Simulation summary

hydroxyl-terminated wurtzite ZnO(0001) with bridging OH at a surface density of 5.6 nm⁻², surface Zn atom (bonded to 4 O; 1.2 Å below the adsorbate-free surface's top heavy atom; one of 4 alike) beside reacted SiH2Cl2 (split into ClH2Si (on O) and Cl (on Zn)), surface concentration Γ = 0.92 nm⁻² / r2SCAN+rVV10 (remark: the slab has an unscreened polarization field; other products may be lower) / length of the shortest zinc–oxygen bond: 1.96 angstrom / largest bonded Zn–O distance: 2.01 angstrom